Computed values

YLuAl₂O₆ in Pmma, orthorhombic
functional: PBE
conduction-band effective mass: 0.79 m_e